Crystal & Space group & Case & Functional & Remark & ⁹¹Zr isotropic hyperfine coupling constant [MHz] \\
\hline
monoclinic ZrO$_{2}$ & P2$_{1}$/c & ($\mathrm{Al_{Zr}}$ + $\mathrm{Ta_{Zr}}$) complex, charge -1, spin 1/2, about C1 symmetry, nucleus: Zr with 7 O at 2.06 to 2.34 Å, 3.24 Å from the atom with the most spin & r²SCAN on HSE06 geometries & hardly checked against measurements for such a metal; the isotropic part is numerically unsure by about 3 MHz; the isotropic part lacks core polarization; in a test radical the isotropic part was over 25% off the all-electron value & 16.8 \\